sodium aluminum gallium oxide (Na4AlGa3O8) [P1, no. 1], cell parameters taken from Cu4AlGa3O8
functional: evGW0@PBEsol
theoretical smallest direct gap: 6.388 eV

Ge2SnS3Se3 [P3m1]
functional: HSE12s
theoretical smallest direct gap: 1.057 eV

Hf2TiS4Se2 [Cm, no. 8]
functional: HSE06+D3(BJ)
theoretical smallest direct gap: 1.012 eV

KHgN3O6 [R3, no. 146]
functional: LDA
theoretical smallest direct gap: 2.006 eV

Hf2Sn2S5Se3 [P3m1]
functional: PBE0-1/3
theoretical smallest direct gap: 3.402 eV

Zr3PtS6Se2 [P3m1]
functional: HSE06+D3(BJ)
theoretical smallest direct gap: 1.769 eV

barium hafnium oxide (Ba4Hf3O10) [I4/mmm, no. 139], -3% axial strain in the [001] direction
functional: PBEsol
theoretical smallest direct gap: 3.446 eV

Na2HgSnSSe3 [Cm, no. 8]
functional: r2SCAN
theoretical smallest direct gap: 1.108 eV